Computed values

Calculations on monoclinic K3Lu3Se2S4 (C2/m) with GGA-PBEsol yield a hole eff. mass (directional harmonic avg.) of 0.445 mₑ, a VRH shear modulus G of 26.96 GPa, a VRH-averaged elastic modulus E of 67.29 GPa, a maximum zone-centre vibrational frequency of the computational cell of 262.3 cm⁻¹, a formation energy referenced to the P-3m1 phases of KLuSe2 and KLuS2 of 4.407 meV per atom and a VRH Poisson's ratio of 0.248.

Calculations on ZrSiC2 (P63mc) with GGA-PBEsol yield an elastic Debye temperature θ_D of 448.6 K.

With WC, we obtain for MgCdSi2S6 (R3) (remark: doubtful: it includes the strain energy of another functional's geometry) a formation energy referenced to the R-3 phases of MgSiS3 and CdSiS3 of 2.502 meV per atom.

Calculations on Ti2Nb4N3 (Cm) with PET-OMAD-S (machine-learned potential) yield a bulk modulus of 217 GPa.